Computed values

PBE0-D3(BJ) gives gaseous Co(triaz)3 (triaz: 1,3-diisopropyltriazenido) a shortest Co-N distance (centre to ligand) of 1.908 Å, a longest Co-N distance (centre to ligand) of 1.938 Å, an intrinsic atomic orbital charge on the central Co of 1.07 e and a Bader charge on the central Co of 1.33 e.
ωB97X-D3(BJ) gives gaseous Co(iPr-amd)⁻ (quartet, anion of: (N,N'-diisopropylacetamidinato)cobalt) (remark: a ground state's spin is unsure) a shortest Co-N distance (center to ligand) of 2.062 Å, a longest Co-N distance (center to ligand) of 2.217 Å and a N-Co-N angle of 62 degrees.
PBE0-D3(BJ) predicts that gaseous Co(iPr-fmd)3 (iPr-fmd: N,N'-diisopropylformamidinato) has a shortest Co-N distance (centre to ligand) of 1.942 Å, a longest Co-N distance (centre to ligand) of 1.970 Å, an intrinsic atomic orbital charge on the central Co of 1.17 e and a Bader charge on the central Co of 1.34 e.
ωB97X-D3(BJ) predicts that gaseous Co(iPr-amd) (name: (N,N'-diisopropylacetamidinato)cobalt) has a shortest Co-N distance (center to ligand) of 1.989 Å, a longest Co-N distance (center to ligand) of 2.041 Å and a N-Co-N angle of 67 degrees.